DFT results

We ran r2SCAN+rVV10 on cubic Ca3SbP (space group Pm-3m, no. 221) and found that its shear modulus μ is 31 GPa and its Young modulus is 76 GPa.

We ran r²SCAN on chalcopyrite AgInS2 (space group I-42d) and found that its shear modulus μ is 15 GPa and its Young modulus is 41 GPa.

We ran r2SCAN+U on FeTiO3 (space group Cc) and found that its shear modulus μ is 72 GPa and its Young modulus is 190 GPa.

When Sc5Se4S (space group R-3m) is calculated with r²SCAN, the shear modulus μ is 47 GPa and the Young modulus is 121 GPa.

When CsSmGeSe4 (space group P212121) is calculated with r2SCAN+rVV10, the shear modulus μ is 12 GPa and the Young modulus is 30 GPa.

We ran r2SCAN+rVV10 on cubic ordered InAs0.875P0.125 (space group F-43m, no. 216) and found that its shear modulus μ is 29 GPa and its Young modulus is 76 GPa.

When orthorhombic hafnium osmium silicide (HfOsSi) (space group Ima2, no. 46) is calculated with r²SCAN, the shear modulus μ is 132 GPa and the Young modulus is 334 GPa.

We ran r²SCAN on monoclinic barium strontium uranium oxide (Ba2SrUO6) (space group P21/c, no. 14) and found that its shear modulus μ is 41 GPa and its Young modulus is 108 GPa.

We ran r2SCAN+rVV10 on Ba3ThS7 (space group Imm2) and found that its shear modulus μ is 24 GPa and its Young modulus is 62 GPa.

We ran r2SCAN+rVV10 on orthorhombic ZrAsS (space group Immm, no. 71) and found that its shear modulus μ is 73 GPa and its Young modulus is 179 GPa.

When orthorhombic WB is calculated with r²SCAN, the shear modulus μ is 209 GPa and the Young modulus is 525 GPa. When WB (Cmcm) is measured, the Young's modulus is 608 GPa (β, orthorhombic Bf CrB-type).

We ran r²SCAN on CuGa2AsTe2 (space group I-4m2) and found that its shear modulus μ is 33 GPa and its Young modulus is 83 GPa.